crystal & case & functional & remark & ΔE$_{B}$(Ga 2p) with respect to the pristine-film Ga average [eV] \\
\hline
amorphous-phase InGaZnO$_{4}$ & Ga atom (neighbours O at 1.84, 1.84, 1.86 and 1.88 Å; nearest metal Ga at 2.98 Å; 2.39 Å from the defect) at interstitial H (charge +1; as a hydroxyl; nearest metals Ga at 2.4 Å, Zn at 2.5 Å, Zn at 2.7 Å, Zn at 2.8 Å and Ga at 2.9 Å) & r2SCAN ΔSCF & not checked against measurements; a learned potential made the glass; includes a lasting rearrangement of the glass; without the cell's charged background, about 0.2 eV higher per unit of positive charge & 0.34 \\